Task: estimate the r2SCAN+rVV10 result for COS adsorbed on fluorinated monoclinic HfO2(-111), with 18.3 F per nm² (coverage 0.76 per nm², intact) (remark: the surface is metastable, as it has a lower form; a bond of the surface opens).
Answer: length of the shortest adsorbate-to-surface O-Hf bond 2.51 angstrom, largest-magnitude change in S-C bond length on adsorption (signed) -0.022 angstrom and largest-magnitude change in C-O bond length on adsorption (signed) 0.016 angstrom

Task: estimate the transition-state theory on optB88-vdW//r2SCAN+rVV10 result for the reaction HfCl4 → HfCl3* + Cl* at a full inhibitor layer of isopropanol (bound by iPrOH → C3H7O* + ½ H2; 4.0 per nm²) on bare W(110) (1.48 nm² cell, gas at 10 Pa) (remark: not checked against measurements; from a constrained structure, not a true saddle; the inhibitors move aside, over an unknown barrier; the product can fall back, so it assumes a further step that takes 1 s; the top may be a constrained point on the way into the layer; with estimated vibrations).
Answer: log10(r_net / s⁻¹) per site at 150 °C, competing reactions neglected -8.0, log10(r_net / s⁻¹) per site at 250 °C, competing reactions neglected -7.7 and log10(r_net / s⁻¹) per site at 350 °C, competing reactions neglected -8.7

Q: What does r2SCAN give for tungsten disilicide (WSi2) in I4/mmm, no. 139 (C11b structure, uniaxial compression along [110], all other stress components relaxed)?
A: The compressive true stress σ_true at 12% compressive strain is 76.5 GPa and the compressive true stress σ_true at 14% compressive strain is 89.6 GPa.

Task: estimate the r2SCAN result for interstitial N in a stack of orthorhombic Hf0.5Zr0.5O2 between W(001) electrodes with 6.0 more O per nm² (at interface 1, within the outer electrode plane, coverage 7.5×10¹³ cm⁻²) (remark: one site in one model; not checked against measurements).
Answer: E_form (EF = electrode Fermi level, μ referenced to molecular N2) -1.73 eV

Q: What does r2SCAN+rVV10 give for a single Al atom adsorbed on Si(111) with a monolayer of H (one atop each top-layer Si atom) (remark: the adatom is only metastable, as it can react with the surface; may depend on the cell and k-mesh)?
A: The shortest distance to an H atom at the transition state of the lowest-barrier hop is 2.23 angstrom, the height above the topmost atom of the clean surface at the saddle point of the lowest-barrier hop is 0.51 angstrom and the unsigned Hirshfeld spin moment of the adatom in the transition state for the easiest hop is 0.21 μB.

Q: What does rev-vdW-DF2 give for a single N dopant replacing a host atom 4.7 Å under the Al(111) surface (N moves off-site on relaxation) (remark: this method missed its lab check on pure metals)?
A: The substitutional impurity formation energy (μ_N set by gaseous NH3 minus 3/2 H2, μ_Al by bulk solid Al) is 0.80 eV.

Q: What does RPBE ΔSCF on r2SCAN+rVV10 geometries give for an N atom (in C2H6N; bonded to 2 C, and to 2 Ru of the surface) of the adsorbed product of the step Hf(NMe2)4 → Hf(NMe2)3* + NMe2* on bare Ru(0001) (coverage 0.99 per nm²) (remark: not checked against measurements; the product may have lower forms)?
A: The ΔBE(N 1s) vs. N bonded to 2 C and Hf in Hf(NMe2)4(g) after adding Φ of the adsorbate-free surface is 0.45 eV.

Q: What does transition-state theory on r2SCAN+rVV10 give for the reaction O-H* + Ru(EtCp)(NC4H4) → O-Ru(NC4H4)* + EtCpH (Ru(EtCp)(NC4H4) = (ethylcyclopentadienyl)(pyrrolyl)ruthenium) on hydroxylated monoclinic ZrO2(-111), with 4.5 bridging OH per nm² (1.33 nm² cell, gas at 10 Pa) (remark: this method missed its lab check on sticking probabilities; a higher saddle may lie on the way; with estimated vibrations)?
A: The log10(ν / s⁻¹) of the reaction out of the adsorbed state at 250 °C is 14.1 and the decadic logarithm of the rate coefficient in s⁻¹ for reaction out of the adsorbed state at 250 °C is -4.5.

Q: What does rev-vdW-DF2 give for splitting of CH3OH* into CH3* and OH* on the (110) face of molybdenum with preadsorbed fluorine at 10.7 × 10¹⁴ cm⁻² (supercell area of 1.12 nm²) (remark: the layer has a lower arrangement that the search missed; counts from the reactant's rearranged layer; the top may be too high, as its layer is in a higher form than the reactant's)?
A: The stretched C-O bond length in the TS geometry (bond breaking) is 2.24 angstrom, the imaginary frequency of the transition state (magnitude, rigid slab) is 258 cm⁻¹, the q_ads(TS), net Bader charge is -0.27 e and the ZPE correction to the forward barrier is -0.18 eV.

Q: What does HSE06 (relaxed in HSE06) give for chlorine interstitial (Cl_i) in amorphous In-Ga oxide with In:Ga = 1:1 (form at this site for q = -1: chloride ion, bonds: Cl–Ga 2.24 Å and Cl–In 2.49 Å, EC − EF = 0 eV, reference: ½Cl2) (remark: a learned potential made the glass; not checked against measurements; one site in one model)?
A: The formation energy of the defect in the -1 charge state is -0.36 eV.

Task: estimate the HSE06-D3//r2SCAN+rVV10 result for adsorbed RuO4 on a dried amorphous SiO2 surface having strained, exposed Si atoms and 1.4 free OH groups per nm² (undissociated, 0.69 molecules/nm²) (remark: the same calculation in r2SCAN+rVV10 missed its lab check; one small patch, and a learned potential made the glass; the surface is metastable, as it has a lower form).
Answer: adsorption energy, defined as E(adsorbate/surface) − E(surface) − E(free adsorbate) -0.76 eV

Task: estimate the TASK result for near-interface V_O in a Hf0.5Zr0.5O2/SiO2/Si(001) heterostructure (0.8 Å into the amorphous SiO2 from interface 3, the second interface of SiO2 with Hf0.5Zr0.5O2, at a site bonded to 1 Hf + 1 Si + 1 Zr) (remark: one site in one model; the defect moves or rebonds away from this site; not converged with the cell's size; the same calculation in HSE06 missed its lab check).
Answer: effective correlation energy U_eff at charge state +1 -1.18 eV